DFT results

ordered Ge0.25Si0.75 (space group P-4m2), Ti_Si center, ordered alloy, Wyckoff 2g, site coordination 2 Si + 2 Ge, d_avg = 2.38 Å by HSE => distance between Ti and its nearest neighbor Si in the 0 charge state 2.50 Å, titanium displacement from the lattice site in the 0 charge state 0.03 Å, distance between Ti and its nearest neighbor Ge in the -1 charge state 2.51 Å, titanium displacement from the lattice site in the -1 charge state 0.03 Å
3C-silicon carbide (space group F-43m), Ti_C center by r²SCAN => distance between Ti and its nearest neighbor Si in the 0 charge state 2.26 Å, titanium displacement from the lattice site in the 0 charge state 1.11 Å